Calculations on rhombohedral potassium sodium strontium chloride (KNaSr2Cl6) [R3] with PBEsol+D3(BJ) yield a conduction-band effective mass of 0.43 m0.
Calculations on Sr4CdS5 [I4/m] with r²SCAN yield a conduction-band effective mass of 0.41 m0.
Calculations on MgNbOsAl [F-43m] with LDA (remark: doubtful: the gap is so narrow that the bands may be inverted) yield a conduction-band effective mass of 0.29 m0.
Calculations on KNaSe [P4/nmm] with GGA-PBEsol yield a conduction-band effective mass of 0.24 m0.
Calculations on pyrochlore bismuth pyrostannate ((110) in-plane biaxial strain of +2%) with HLE16 yield a conduction-band effective mass of 4.80 m0.
Calculations on trigonal hafnium tin selenide (HfSn4Se10) [P-3m1] ((0001) in-plane biaxial strain of -1%) with LDA yield a conduction-band effective mass of 0.42 m0.
With optB86b-vdW, we obtain for monoclinic C20H28Br2O4 [P21/c] (under 4 GPa) (remark: doubtful) a conduction-band effective mass of 5.26 m0.
Calculations on orthorhombic lead lanthanum oxide (PbLa2O4) [Cmcm] with TASK yield a conduction-band effective mass of 0.71 m0.
Calculations on CsSrBi [P4/nmm] (at 1 GPa) with HSE yield a conduction-band effective mass of 0.18 m0.
With r²SCAN+D3(BJ), we obtain for triclinic Sn2S3Se [P-1] ((001) in-plane biaxial strain of -2.4%) (remark: doubtful) a conduction-band effective mass of 0.36 m0.
Calculations on tetragonal BaSiN2 [I-42d] with r²SCAN (remark: doubtful: two programs disagree under PBEsol) yield a conduction-band effective mass of 0.77 m0.
With r²SCAN+D3(BJ), we obtain for triclinic C12H14Cl2P2O8 [P-1] (remark: doubtful) a conduction-band effective mass of 2.89 m0.
Calculations on monoclinic benzene (C6H6) ((001) in-plane biaxial strain of +3%) with r²SCAN+D3(BJ)-ATM yield a conduction-band effective mass of 1.44 m0.
With r²SCAN, we obtain for 9R-barium metasilicate ((0001) in-plane biaxial strain of -0.75%) a conduction-band effective mass of 0.43 m0.
Calculations on tetragonal potassium lithium chromium oxide (KLiCrO4) [I-4] ((001) in-plane biaxial strain of -1%) with HSE yield a conduction-band effective mass of 4.14 m0.
Calculations on rhombohedral cesium magnesium arsenide (Cs4MgAs2) [R-3m] with GGA-PBEsol yield a conduction-band effective mass of 0.24 m0.